r2SCAN + SOC + Boltzmann transport with a constant mean free path gives La3GaBr3 (space group Pm-3m, No. 221) (crystal structure from r2SCAN) (remark: not checked against measurements; without dispersion, so weakly bound layers or chains may lie too far apart) an orbital magnetoresistance with the field perpendicular to the current (three-axis average, field × mean free path = 100 T nm) of 1.3 %, an orbital magnetoresistance with the field perpendicular to the current (three-axis average, field × mean free path = 1000 T nm) of 45 %, an orbital magnetoresistance with field parallel to current (average of three axes, B times mean free path = 100 T nm) of 0.30 % and an orbital magnetoresistance with field parallel to current (average of three axes, B times mean free path = 1000 T nm) of 3.8 %.
HSE06 + Boltzmann transport with a constant mean free path gives Lu3Ni2Ge3 (space group Cmcm) (r2SCAN structure, axes a < b < c) (remark: not checked against measurements) an orbital magnetoresistance with the field perpendicular to the current (three-axis average, field × mean free path = 100 T nm) of 1.0 %, an orbital magnetoresistance with the field perpendicular to the current (three-axis average, field × mean free path = 1000 T nm) of 28 %, an orbital magnetoresistance with field parallel to current (average of three axes, B times mean free path = 100 T nm) of 0.22 % and an orbital magnetoresistance with field parallel to current (average of three axes, B times mean free path = 1000 T nm) of 4.5 %.
r2SCAN + SOC + Boltzmann transport with a constant mean free path predicts that LaAl2Ge2 (space group P-3m1) (r2SCAN structure) (remark: not checked against measurements) has an orbital magnetoresistance with the field perpendicular to the current (three-axis average, field × mean free path = 100 T nm) of 0.82 %, an orbital magnetoresistance with the field perpendicular to the current (three-axis average, field × mean free path = 1000 T nm) of 36 %, an orbital magnetoresistance with field parallel to current (average of three axes, B times mean free path = 100 T nm) of 0.58 % and an orbital magnetoresistance with field parallel to current (average of three axes, B times mean free path = 1000 T nm) of 29 %.
HSE06 + Boltzmann transport with a constant mean free path gives BaPd4B (space group Pnma, No. 62) (r2SCAN cell and atomic positions, with c > a > b) (remark: not checked against measurements) an orbital magnetoresistance with the field perpendicular to the current (three-axis average, field × mean free path = 100 T nm) of 4.5 %, an orbital magnetoresistance with the field perpendicular to the current (three-axis average, field × mean free path = 1000 T nm) of 110 %, an orbital magnetoresistance with field parallel to current (average of three axes, B times mean free path = 100 T nm) of 2.4 % and an orbital magnetoresistance with field parallel to current (average of three axes, B times mean free path = 1000 T nm) of 38 %.
HSE06 + Boltzmann transport with a constant mean free path predicts that kotulskite (PdTe) (space group P63/mmc) (r2SCAN structure) (remark: not checked against measurements) has an orbital magnetoresistance with the field perpendicular to the current (three-axis average, field × mean free path = 100 T nm) of 2.6 %, an orbital magnetoresistance with the field perpendicular to the current (three-axis average, field × mean free path = 1000 T nm) of 49 %, an orbital magnetoresistance with field parallel to current (average of three axes, B times mean free path = 100 T nm) of 1.5 % and an orbital magnetoresistance with field parallel to current (average of three axes, B times mean free path = 1000 T nm) of 24 %.
r2SCAN + Boltzmann transport with a constant mean free path gives Hf2Al3 (space group Fdd2) (r2SCAN structure, axes c < a < b) (remark: not checked against measurements) an orbital magnetoresistance with the field perpendicular to the current (three-axis average, field × mean free path = 100 T nm) of 1.6 %, an orbital magnetoresistance with the field perpendicular to the current (three-axis average, field × mean free path = 1000 T nm) of 44 %, an orbital magnetoresistance with field parallel to current (average of three axes, B times mean free path = 100 T nm) of 0.58 % and an orbital magnetoresistance with field parallel to current (average of three axes, B times mean free path = 1000 T nm) of 16 %.
LAK + Boltzmann transport with a constant mean free path gives MoAl4 (space group Cm) (r2SCAN structure, axes c < a < b) (remark: not checked against measurements) an orbital magnetoresistance with the field perpendicular to the current (three-axis average, field × mean free path = 100 T nm) of 1.2 %, an orbital magnetoresistance with the field perpendicular to the current (three-axis average, field × mean free path = 1000 T nm) of 40 %, an orbital magnetoresistance with field parallel to current (average of three axes, B times mean free path = 100 T nm) of 0.40 % and an orbital magnetoresistance with field parallel to current (average of three axes, B times mean free path = 1000 T nm) of 13 %.
LAK + Boltzmann transport with a constant mean free path predicts that Ca2Ni3Ge2 (space group Pmma, No. 51) (structure optimized with r2SCAN, axes chosen so that a > c > b) (remark: not checked against measurements) has an orbital magnetoresistance with the field perpendicular to the current (three-axis average, field × mean free path = 100 T nm) of 2.3 %, an orbital magnetoresistance with the field perpendicular to the current (three-axis average, field × mean free path = 1000 T nm) of 54 %, an orbital magnetoresistance with field parallel to current (average of three axes, B times mean free path = 100 T nm) of 1.1 % and an orbital magnetoresistance with field parallel to current (average of three axes, B times mean free path = 1000 T nm) of 16 %.
PBEsol + Boltzmann transport with a constant mean free path predicts that θ-copper dialuminide (space group I4/mcm, No. 140) (crystal structure from r2SCAN) (remark: not checked against measurements) has an orbital magnetoresistance with the field perpendicular to the current (three-axis average, field × mean free path = 100 T nm) of 2.5 %, an orbital magnetoresistance with the field perpendicular to the current (three-axis average, field × mean free path = 1000 T nm) of 53 %, an orbital magnetoresistance with field parallel to current (average of three axes, B times mean free path = 100 T nm) of 1.9 % and an orbital magnetoresistance with field parallel to current (average of three axes, B times mean free path = 1000 T nm) of 31 %.
PBEsol + Boltzmann transport with a constant mean free path predicts that BaPt2Cd4 (space group P42/mnm) (r2SCAN structure) (remark: not checked against measurements) has an orbital magnetoresistance with the field perpendicular to the current (three-axis average, field × mean free path = 100 T nm) of 3.9 %, an orbital magnetoresistance with the field perpendicular to the current (three-axis average, field × mean free path = 1000 T nm) of 73 %, an orbital magnetoresistance with field parallel to current (average of three axes, B times mean free path = 100 T nm) of 1.4 % and an orbital magnetoresistance with field parallel to current (average of three axes, B times mean free path = 1000 T nm) of 25 %.
PBEsol + Boltzmann transport with a constant mean free path predicts that CaPdPb (space group P-62m) (r2SCAN structure) (remark: not checked against measurements) has an orbital magnetoresistance with the field perpendicular to the current (three-axis average, field × mean free path = 100 T nm) of 2.2 %, an orbital magnetoresistance with the field perpendicular to the current (three-axis average, field × mean free path = 1000 T nm) of 39 %, an orbital magnetoresistance with field parallel to current (average of three axes, B times mean free path = 100 T nm) of 0.97 % and an orbital magnetoresistance with field parallel to current (average of three axes, B times mean free path = 1000 T nm) of 12 %.
LAK + Boltzmann transport with a constant mean free path predicts that padmaite (BiPdSe) (crystal structure from r2SCAN) (remark: not checked against measurements) has an orbital magnetoresistance with the field perpendicular to the current (three-axis average, field × mean free path = 100 T nm) of 1.7 %, an orbital magnetoresistance with the field perpendicular to the current (three-axis average, field × mean free path = 1000 T nm) of 73 %, an orbital magnetoresistance with field parallel to current (average of three axes, B times mean free path = 100 T nm) of 0.92 % and an orbital magnetoresistance with field parallel to current (average of three axes, B times mean free path = 1000 T nm) of 23 %.
LAK + Boltzmann transport with a constant mean free path gives ZrCuSiAs (space group P4/nmm) (r2SCAN structure) (remark: not checked against measurements) an orbital magnetoresistance with the field perpendicular to the current (three-axis average, field × mean free path = 100 T nm) of 2.5 %, an orbital magnetoresistance with the field perpendicular to the current (three-axis average, field × mean free path = 1000 T nm) of 99 %, an orbital magnetoresistance with field parallel to current (average of three axes, B times mean free path = 100 T nm) of 1.4 % and an orbital magnetoresistance with field parallel to current (average of three axes, B times mean free path = 1000 T nm) of 46 %.
HSE06 + Boltzmann transport with a constant mean free path gives IrIn3 (space group Pnma, No. 62) (r²SCAN geometry, c < a < b setting) (remark: not checked against measurements) an orbital magnetoresistance with the field perpendicular to the current (three-axis average, field × mean free path = 100 T nm) of 3.2 %, an orbital magnetoresistance with the field perpendicular to the current (three-axis average, field × mean free path = 1000 T nm) of 76 %, an orbital magnetoresistance with field parallel to current (average of three axes, B times mean free path = 100 T nm) of 2.2 % and an orbital magnetoresistance with field parallel to current (average of three axes, B times mean free path = 1000 T nm) of 38 %.
r2SCAN + Boltzmann transport with a constant mean free path predicts that LiPtAl2 (space group Fm-3m, No. 225) (crystal structure from r2SCAN) (remark: not checked against measurements) has an orbital magnetoresistance with the field perpendicular to the current (three-axis average, field × mean free path = 100 T nm) of 0.54 %, an orbital magnetoresistance with the field perpendicular to the current (three-axis average, field × mean free path = 1000 T nm) of 18 %, an orbital magnetoresistance with field parallel to current (average of three axes, B times mean free path = 100 T nm) of 0.45 % and an orbital magnetoresistance with field parallel to current (average of three axes, B times mean free path = 1000 T nm) of 15 %.
HSE06 + Boltzmann transport with a constant mean free path predicts that SrPd2P2 (space group I4/mmm, No. 139) (crystal structure from r2SCAN) (remark: not checked against measurements) has an orbital magnetoresistance with the field perpendicular to the current (three-axis average, field × mean free path = 100 T nm) of 0.26 %, an orbital magnetoresistance with the field perpendicular to the current (three-axis average, field × mean free path = 1000 T nm) of 13 %, an orbital magnetoresistance with field parallel to current (average of three axes, B times mean free path = 100 T nm) of 0.19 % and an orbital magnetoresistance with field parallel to current (average of three axes, B times mean free path = 1000 T nm) of 11 %.
r2SCAN + Boltzmann transport with a constant mean free path predicts that LuSi (space group Cmcm) (r2SCAN structure, axes c < a < b) (remark: not checked against measurements) has an orbital magnetoresistance with the field perpendicular to the current (three-axis average, field × mean free path = 100 T nm) of 0.60 %, an orbital magnetoresistance with the field perpendicular to the current (three-axis average, field × mean free path = 1000 T nm) of 30 %, an orbital magnetoresistance with field parallel to current (average of three axes, B times mean free path = 100 T nm) of 0.31 % and an orbital magnetoresistance with field parallel to current (average of three axes, B times mean free path = 1000 T nm) of 15 %.
PBEsol + Boltzmann transport with a constant mean free path predicts that LiCu2P2 (space group I4/mmm) (r2SCAN structure) (remark: not checked against measurements) has an orbital magnetoresistance with the field perpendicular to the current (three-axis average, field × mean free path = 100 T nm) of 0.28 %, an orbital magnetoresistance with the field perpendicular to the current (three-axis average, field × mean free path = 1000 T nm) of 10 %, an orbital magnetoresistance with field parallel to current (average of three axes, B times mean free path = 100 T nm) of 0.15 % and an orbital magnetoresistance with field parallel to current (average of three axes, B times mean free path = 1000 T nm) of 7.6 %.
r2SCAN + Boltzmann transport with a constant mean free path predicts that Sc4Rh7Ge6 (space group Im-3m, No. 229) (crystal structure from r2SCAN) (remark: not checked against measurements) has an orbital magnetoresistance with the field perpendicular to the current (three-axis average, field × mean free path = 100 T nm) of 2.5 %, an orbital magnetoresistance with the field perpendicular to the current (three-axis average, field × mean free path = 1000 T nm) of 53 %, an orbital magnetoresistance with field parallel to current (average of three axes, B times mean free path = 100 T nm) of 1.3 % and an orbital magnetoresistance with field parallel to current (average of three axes, B times mean free path = 1000 T nm) of 19 %.
LAK + Boltzmann transport with a constant mean free path predicts that AlB2-type yttrium diboride (crystal structure from r2SCAN) (remark: not checked against measurements) has an orbital magnetoresistance with the field perpendicular to the current (three-axis average, field × mean free path = 100 T nm) of 0.32 %, an orbital magnetoresistance with the field perpendicular to the current (three-axis average, field × mean free path = 1000 T nm) of 18 %, an orbital magnetoresistance with field parallel to current (average of three axes, B times mean free path = 100 T nm) of 0.094 % and an orbital magnetoresistance with field parallel to current (average of three axes, B times mean free path = 1000 T nm) of 6.3 %.
PBEsol + Boltzmann transport with a constant mean free path predicts that BaRh2B2 (space group I4/mmm, No. 139) (crystal structure from r2SCAN) (remark: not checked against measurements) has an orbital magnetoresistance with the field perpendicular to the current (three-axis average, field × mean free path = 100 T nm) of 2.3 %, an orbital magnetoresistance with the field perpendicular to the current (three-axis average, field × mean free path = 1000 T nm) of 67 %, an orbital magnetoresistance with field parallel to current (average of three axes, B times mean free path = 100 T nm) of 0.74 % and an orbital magnetoresistance with field parallel to current (average of three axes, B times mean free path = 1000 T nm) of 13 %.
r2SCAN + SOC + Boltzmann transport with a constant mean free path predicts that SrNi2As2 (space group I4/mmm, No. 139) (crystal structure from r2SCAN) (remark: not checked against measurements) has an orbital magnetoresistance with the field perpendicular to the current (three-axis average, field × mean free path = 100 T nm) of 1.0 %, an orbital magnetoresistance with the field perpendicular to the current (three-axis average, field × mean free path = 1000 T nm) of 34 %, an orbital magnetoresistance with field parallel to current (average of three axes, B times mean free path = 100 T nm) of 0.32 % and an orbital magnetoresistance with field parallel to current (average of three axes, B times mean free path = 1000 T nm) of 9.9 %.
r2SCAN + Boltzmann transport with a constant mean free path predicts that Pd3Be (space group Cmcm, No. 63) (r2SCAN-relaxed structure, a < c < b) (remark: not checked against measurements) has an orbital magnetoresistance with the field perpendicular to the current (three-axis average, field × mean free path = 100 T nm) of 1.5 %, an orbital magnetoresistance with the field perpendicular to the current (three-axis average, field × mean free path = 1000 T nm) of 34 %, an orbital magnetoresistance with field parallel to current (average of three axes, B times mean free path = 100 T nm) of 0.80 % and an orbital magnetoresistance with field parallel to current (average of three axes, B times mean free path = 1000 T nm) of 16 %.
r2SCAN + SOC + Boltzmann transport with a constant mean free path gives SrZn11 (space group I41/amd, No. 141) (crystal structure from r2SCAN) (remark: not checked against measurements) an orbital magnetoresistance with the field perpendicular to the current (three-axis average, field × mean free path = 100 T nm) of 3.3 %, an orbital magnetoresistance with the field perpendicular to the current (three-axis average, field × mean free path = 1000 T nm) of 61 %, an orbital magnetoresistance with field parallel to current (average of three axes, B times mean free path = 100 T nm) of 1.6 % and an orbital magnetoresistance with field parallel to current (average of three axes, B times mean free path = 1000 T nm) of 18 %.
PBEsol + Boltzmann transport with a constant mean free path gives CaNi2Si (space group P63/mmc, No. 194) (crystal structure from r2SCAN) (remark: not checked against measurements) an orbital magnetoresistance with the field perpendicular to the current (three-axis average, field × mean free path = 100 T nm) of 2.2 %, an orbital magnetoresistance with the field perpendicular to the current (three-axis average, field × mean free path = 1000 T nm) of 28 %, an orbital magnetoresistance with field parallel to current (average of three axes, B times mean free path = 100 T nm) of 1.4 % and an orbital magnetoresistance with field parallel to current (average of three axes, B times mean free path = 1000 T nm) of 13 %.
PBEsol + Boltzmann transport with a constant mean free path gives LaIr2B2C (space group I4/mmm, No. 139) (crystal structure from r2SCAN) (remark: not checked against measurements) an orbital magnetoresistance with the field perpendicular to the current (three-axis average, field × mean free path = 100 T nm) of 0.87 %, an orbital magnetoresistance with the field perpendicular to the current (three-axis average, field × mean free path = 1000 T nm) of 20 %, an orbital magnetoresistance with field parallel to current (average of three axes, B times mean free path = 100 T nm) of 0.39 % and an orbital magnetoresistance with field parallel to current (average of three axes, B times mean free path = 1000 T nm) of 9.6 %.
LAK + Boltzmann transport with a constant mean free path predicts that Rb2LaNb2O7 (space group Cmcm, No. 63) (r2SCAN-relaxed structure, c < b < a) (remark: not checked against measurements) has an orbital magnetoresistance with the field perpendicular to the current (three-axis average, field × mean free path = 100 T nm) of 0.51 %, an orbital magnetoresistance with the field perpendicular to the current (three-axis average, field × mean free path = 1000 T nm) of 30 %, an orbital magnetoresistance with field parallel to current (average of three axes, B times mean free path = 100 T nm) of 0.73 % and an orbital magnetoresistance with field parallel to current (average of three axes, B times mean free path = 1000 T nm) of 17 %.
r2SCAN + Boltzmann transport with a constant mean free path predicts that Ir2Si (space group Pnma) (r2SCAN structure, axes b < a < c) (remark: not checked against measurements) has an orbital magnetoresistance with the field perpendicular to the current (three-axis average, field × mean free path = 100 T nm) of 1.6 %, an orbital magnetoresistance with the field perpendicular to the current (three-axis average, field × mean free path = 1000 T nm) of 41 %, an orbital magnetoresistance with field parallel to current (average of three axes, B times mean free path = 100 T nm) of 0.93 % and an orbital magnetoresistance with field parallel to current (average of three axes, B times mean free path = 1000 T nm) of 21 %.
r2SCAN + SOC + Boltzmann transport with a constant mean free path predicts that W3CoB3 (space group Cmcm, No. 63) (r2SCAN-relaxed structure, a < b < c) (remark: not checked against measurements) has an orbital magnetoresistance with the field perpendicular to the current (three-axis average, field × mean free path = 100 T nm) of 3.2 %, an orbital magnetoresistance with the field perpendicular to the current (three-axis average, field × mean free path = 1000 T nm) of 76 %, an orbital magnetoresistance with field parallel to current (average of three axes, B times mean free path = 100 T nm) of 1.2 % and an orbital magnetoresistance with field parallel to current (average of three axes, B times mean free path = 1000 T nm) of 21 %.
r2SCAN + Boltzmann transport with a constant mean free path gives ThCr2Si2-type SrCo2Si2 (crystal structure from r2SCAN) (remark: not checked against measurements) an orbital magnetoresistance with the field perpendicular to the current (three-axis average, field × mean free path = 100 T nm) of 0.51 %, an orbital magnetoresistance with the field perpendicular to the current (three-axis average, field × mean free path = 1000 T nm) of 15 %, an orbital magnetoresistance with field parallel to current (average of three axes, B times mean free path = 100 T nm) of 0.085 % and an orbital magnetoresistance with field parallel to current (average of three axes, B times mean free path = 1000 T nm) of 1.8 %.
PBEsol + Boltzmann transport with a constant mean free path predicts that NbRuB (space group Pmma) (r2SCAN structure, axes b < c < a) (remark: not checked against measurements) has an orbital magnetoresistance with the field perpendicular to the current (three-axis average, field × mean free path = 100 T nm) of 1.8 %, an orbital magnetoresistance with the field perpendicular to the current (three-axis average, field × mean free path = 1000 T nm) of 56 %, an orbital magnetoresistance with field parallel to current (average of three axes, B times mean free path = 100 T nm) of 0.70 % and an orbital magnetoresistance with field parallel to current (average of three axes, B times mean free path = 1000 T nm) of 12 %.
r2SCAN + Boltzmann transport with a constant mean free path predicts that Pt2NiGe (space group Fmmm, No. 69) (r2SCAN-relaxed structure, a < b < c) (remark: not checked against measurements) has an orbital magnetoresistance with the field perpendicular to the current (three-axis average, field × mean free path = 100 T nm) of 3.6 %, an orbital magnetoresistance with the field perpendicular to the current (three-axis average, field × mean free path = 1000 T nm) of 95 %, an orbital magnetoresistance with field parallel to current (average of three axes, B times mean free path = 100 T nm) of 1.3 % and an orbital magnetoresistance with field parallel to current (average of three axes, B times mean free path = 1000 T nm) of 16 %.